Calculated properties

| crystal | case | method | remark | Gibbs energy of the product complex relative to the separated reactants (25 °C) [kJ/mol] |
|---|---|---|---|---|
| Si(GeH$_{3}$)(OH)F-GeH$_{3}$ + HO$_{2}$⁻ reaction in aqueous solution (Si–Ge bond oxidation, SiGe cluster model) | 3 further explicit waters, etchant at 1 mol/L, multistep oxidation | PBE0-D3(BJ)/SMD//B3LYP-D4 | this method missed its lab check | -468.2 |